Computed values

| formula | symmetry | case | method | remark | isotropic ¹⁹F hyperfine coupling a [MHz] | axial ¹⁹F hyperfine coupling b (A∥ = a + 2b) [MHz] |
|---|---|---|---|---|---|---|
| α-Al2O3 | - | complex of oxygen-site carbon and oxygen-site fluorine (C_O–F_O), charge +1, spin 1, about C1 symmetry, nucleus: F with 2 Al at 1.87 to 1.97 Å, part of the defect, 2.74 Å from the atom with the most spin | DFT-HSE06 | the ground state is unsure; in a test radical the isotropic part was over 25% off the all-electron value | 1.74 | 5.36 |
| MgO | Fm-3m | complex of oxygen-site fluorine and magnesium-site titanium (F_O–Ti_Mg), charge +1, spin 1, about C4v symmetry, nucleus: F with 5 Mg at 2.10 to 2.22 Å and 1 Ti at 2.24 Å, part of the defect, 2.24 Å from the atom with the most spin | PBEsol on HSE06 geometries | in a test radical the isotropic part was over 25% off the all-electron value | -1.25 | -12.2 |